Within HSE, the nitrogen-on-oxygen substitutional defect in amorphous indium-gallium-zinc oxide (In:Ga:Zn molar ratio of 2:2:1) (3-site mean, nearest neighbours of the replaced O: 1 In, 2 Ga) (remark: a learned potential made the glass; not checked against measurements, and a related check on crystals missed; a single hole may be bound too weakly) is found to have a (0/+) level's depth below the conduction band minimum of 0.92 eV and a (0/+) level relative to the valence band maximum of 1.56 eV.
near-interfacial V_O in an amorphous HfO2/In2O3 bilayer, both layers amorphous (3.7 Å inside amorphous In2O3 from interface 1, site with 3 bonds to In, EF set at EV of amorphous In2O3, exchange with O2 molecules) was studied in HSE (remark: one site in one model; a lower structure may be missing; not checked against measurements), where its formation energy of the defect with charge q = +2 equals -1.17 eV.